Simulation summary

## Ni₄Pd₃Pt₂Fe₃ (P2/m)
r2SCAN meta-GGA results
electronic DOS in a window of about ±0.4 eV centered on the Fermi energy: 0.620 states/eV per atom
spin polarization ratio near the Fermi energy: -54.09 %
maximum local spin moment: 3.386 μB

## SnGeSeTe (Pmn2₁), +1.5% uniaxial strain along [100], other dimensions held
GW (G₀W₀@PBE) results
calculated lowest direct bandgap: 0.764 eV

## FeCuCl₄, free-standing 2D crystal, +0.5% biaxial strain in its plane
DFT (PBE) results
magnetic moment per atom: 0.8 μB per atom

## WZrO₅ (Pm)
rev-vdW-DF2 results
harmonic average of the effective mass of holes over crystal directions: 1.836 m_0